Computed values

ZrO2, Ni migration by the interstitial mechanism, monoclinic, charge +2 | DFT (r2SCAN) (remark: At the highest saddle the closed shell isn't the lowest electronic state; If the spin changes on the way, to 2 unpaired electrons, the barrier in r2SCAN could be as low as 3.06 eV; If the spin changes on the way, to 2 unpaired electrons, the barrier in HSE06 could be as low as 2.79 eV; this method missed its lab check) | migration barrier in the (1 0 0) plane 3.71 eV
trigonal SrSnTeO6 (space group P312), Sb at the Te position | hybrid DFT (HSE06) (remark: further charges may be stable) | (0/-) acceptor level above the valence band 1.13 eV | (0/-) acceptor level below the conduction band 3.47 eV